Ta2MoN3 (P-62m, no. 189), (22-41) facet by r2SCAN -> surface formation energy 2.51 J m⁻²
Y4GeS4 (C2/m, no. 12), (31-2) facet by r2SCAN -> surface formation energy 0.63 J m⁻²
sodium digermanate (Pbca, no. 61), (010) facet by r2SCAN -> surface formation energy 0.55 J m⁻²
Li2Ni2Ga2Si (R-3m), (01-15) surface, no spin by PBEsol -> surface formation energy 0.92 J m⁻²
BaIrSi3 (I4mm, no. 107), (110) facet by r2SCAN -> surface formation energy 0.95 J m⁻²
ErIr2Al3 (P6/mmm, no. 191), (11-20) facet by r2SCAN -> surface formation energy 1.75 J m⁻²
InAs3O9 (R-3m, no. 166), (01-12) facet by r2SCAN+rVV10 -> surface formation energy 1.20 J m⁻²
Th2PaP4 (I-42d), (100) surface by r2SCAN -> surface formation energy 1.23 J m⁻²
ThNiGe2 (Cmcm), (110) surface, no spin by r2SCAN -> surface formation energy 1.36 J m⁻²
CsGa3Zr3Te3 (Immm), (001) surface, another cut by r2SCAN+rVV10 -> surface formation energy 0.54 J m⁻²
terbium disulfide (P21/c, no. 14), (100) facet by r2SCAN -> surface formation energy 0.64 J m⁻²
Zr2W3Si (P63/mmc), (0001) surface by r2SCAN -> surface formation energy 2.46 J m⁻²
Rb4TiO4 (C2/c, no. 15), (021) facet by r2SCAN -> surface formation energy 0.26 J m⁻²
Tm2InSi2 (P4/mbm, no. 127), (301) facet by r2SCAN -> surface formation energy 1.11 J m⁻²
Sm5Pt2Sb (I4/mcm, no. 140), (001) facet, another cut by r2SCAN -> surface formation energy 0.77 J m⁻²
CeTaC2 (Pnma, no. 62), (102) facet by r2SCAN -> surface formation energy 1.87 J m⁻²
AgCu3I4 (Pmn21, no. 31), (100) facet by r2SCAN -> surface formation energy 0.11 J m⁻²
NiWN2 (P63/mmc, no. 194), (0001) facet by r2SCAN -> surface formation energy 2.38 J m⁻²
MgAs2O6 (P-31m), (10-12) surface by PBEsol -> surface formation energy 0.87 J m⁻²
Zr3As (Cmcm, no. 63), (130) facet by r2SCAN -> surface formation energy 1.68 J m⁻²
Ba3Pt7Au8 (Cmmm, no. 65), (331) facet by r2SCAN -> surface formation energy 1.14 J m⁻²
VB3 (C2/m, no. 12), (001) facet by r2SCAN -> surface formation energy 1.64 J m⁻²
Rb32ThTi7O32 (P1, no. 1), (010) facet by r2SCAN -> surface formation energy 0.45 J m⁻²
Rb3BiS3 (P213, no. 198), (100) facet by r2SCAN -> surface formation energy 0.23 J m⁻²
Sc2WAl3 (P4332, no. 212), (331) facet by r2SCAN -> surface formation energy 1.78 J m⁻²
MnHfO3 (R-3, no. 148), (10-17) facet by r2SCAN+U -> surface formation energy 0.93 J m⁻²
ScFeGe2 (Pbam, no. 55), (110) facet by r2SCAN -> surface formation energy 1.20 J m⁻²
Hf2V3Re (P63/mmc, no. 194), (21-30) facet by r2SCAN -> surface formation energy 2.68 J m⁻²
CsMoReO7 (Cc), (010) surface by r2SCAN+U+rVV10 -> surface formation energy 0.22 J m⁻²
YZr2VO8 (I-4, no. 82), (101) facet by r2SCAN -> surface formation energy 1.33 J m⁻²
copper orthoborate (P-1, no. 2), (100) facet by r2SCAN+U+rVV10 -> surface formation energy 0.60 J m⁻²
YNi3Ge3 (P4/nmm, no. 129), (001) facet, no spin by r2SCAN -> surface formation energy 0.75 J m⁻²